Q: What does r2SCAN+U give for tetragonal AlO₆SbTi (No. 102)?
A: The G-modulus is 128 GPa and the Young's modulus is 324 GPa.

Q: What does HSEsol give for Rb3CuO2F2 (Immm)?
A: The ΔHf is -1.83 eV/atom.

Q: What does r²SCAN give for the (101̄3) surface plane of hexagonal C₂Re₂W (No. 194)?
A: The work function φ is 4.78 eV.

Q: What does HSE give for orthorhombic Cu₃PS₂Se₂ (No. 31)?
A: The HSE06 Fermi surface complexity factor for electrons is 3.1, the HSE06 electron effective mass along the lightest direction is 0.48 m_0, the HSE06 electron effective mass along the heaviest direction is 2.18 m_0, the minimum vertical separation between the two lowest conduction bands near the CBM (HSE06) is 0.00 eV, the assured Fermi surface complexity factor for electrons from HSE06 is 1 and the assured DOS mass md* for electrons from HSE06 is 0.35 m_0.